According to rev-vdW-DF2, SiH2OC(CF3)(CHC(CF3)(O))* → hfac* + SiH2* on Ir(100) (hfac: hexafluoroacetylacetonate) (remark: the saddle is mainly another motion than the bond's breaking; further bonds break past the saddle) has an oxygen-silicon distance in the activated complex (bond being broken) of 1.79 Å, a magnitude of the imaginary frequency at the transition state in the rigid-slab approximation of 311 cm^-1, a net adsorbate charge at the transition state from Bader analysis of -0.36 e and a zero-point vibrational energy correction to the forward reaction barrier of -0.08 eV.